Q: What does vdW-DF3-opt1 give for the (101) surface of BaInAlTe4 (P4/nbm) (8.1 Å film) (remark: doubtful: it includes the strain energy of another functional's geometry)?
A: The surface formation energy is 0.52 J m-2.

Q: What does PBEsol give for the (010) face of AgIrMoW (Pmm2) (thickness t = 6.7 Å)?
A: The surface formation energy is 2.37 J m-2.

Q: What does PBEsol give for the (101) face of Sc6C2Bi3 (I4/mmm) (thickness t = 13.0 Å)?
A: The surface formation energy is 1.04 J m-2.

Q: What does PET-MAD-S 1.6 (machine-learned potential) give for the (100) face of MoTiHf2Si2 (P21/m) (thickness t = 13.8 Å)?
A: The surface formation energy is 2.71 J m-2.